Q: What does r2SCAN+rVV10 give for NaAgTeI6 (R3) (remark: doubtful)?
A: The harmonic average of the effective mass of holes over crystal directions is 1.441 m_0.

Q: What does r2SCAN give for Au4InSb3O8 (R-3m) (remark: doubtful)?
A: The harmonic average of the effective mass of holes over crystal directions is 1.386 m_0.

Q: What does vdW-DF-cx give for a freestanding sheet of NaTaBr6 (C2/m) (1 ML)?
A: The harmonic average of the effective mass of holes over crystal directions is 2.202 m_0.

Task: estimate the MVS result for a sheet of CdBr2 (R-3m) (3 layers) (remark: doubtful).
Answer: harmonic average of the effective mass of holes over crystal directions 1.720 m_0

Task: estimate the GLLB-SC result for a sheet of GaS (C2/m) (1 layer).
Answer: harmonic average of the effective mass of holes over crystal directions 1.045 m_0

Q: What does rVV10 give for Li2BaGeO4 (I-42m) (remark: doubtful)?
A: The harmonic average of the effective mass of holes over crystal directions is 1.225 m_0.

Q: What does rVV10 give for a freestanding sheet of WMo4Se10 (Cm) (2L)?
A: The harmonic average of the effective mass of holes over crystal directions is 1.267 m_0.

Q: What does GAM give for LaAt3 (Cmcm)?
A: The harmonic average of the effective mass of holes over crystal directions is 0.404 m_0.